Within WC, As_Si in La3FeAl3Si2 (lanthanum iron aluminum silicide) (P31m) (1/6 substitution) is found to have an electronic DOS in a window of about ±0.4 eV centered on the Fermi energy of 0.566 states/eV per atom.
Within DFT-r2SCAN, intermetallic Ag2CuZn3 (Cmmm) is found to have an electronic DOS in a window of about ±0.4 eV centered on the Fermi energy of 0.231 states/eV per atom.
Sn substituting for In in Sr8MgIn2 (Immm) (1 in 6) was studied in DFT-r2SCAN, where its electronic DOS in a window of about ±0.4 eV centered on the Fermi energy equals 0.789 states/eV per atom.
CoRuCu10 (Cm) was studied in HSE12, where its electronic DOS in a window of about ±0.4 eV centered on the Fermi energy equals 0.295 states/eV per atom, its spin polarization P close to the Fermi level equals -19.01 % and its maximum local spin moment equals 2.100 Bohr magnetons.
Within HISS, neutral In_As in rock salt InAs (32-atom supercell) is found to have an electronic DOS in a window of about ±0.4 eV centered on the Fermi energy of 0.341 states/eV per atom.
Within optB88-vdW, Cd_Au (site 4 of 5) in intermetallic Mg3Au12In (P4/mmm) (1/24 substitution) is found to have an electronic DOS in a window of about ±0.4 eV centered on the Fermi energy of 0.317 states/eV per atom.
Ga_Pt (next to 8 Al and 2 Cu) in intermetallic RuPt2CuAl8 (P422) (1/8 substitution) was studied in GAM (remark: doubtful: the cells may differ in a second way, such as a distortion that only some of them made, so their differences needn't come from the stated change), where its electronic DOS in a window of about ±0.4 eV centered on the Fermi energy equals 0.418 states/eV per atom.
Within N12, neutral Bi_i in Bi1 P1 Sc2 (R3m) (28-atom supercell) is found to have an electronic DOS in a window of about ±0.4 eV centered on the Fermi energy of 0.521 states/eV per atom.